NbRh2 (Fd-3m)
functional: DFT-PBEsol
volume: 15 A^3/atom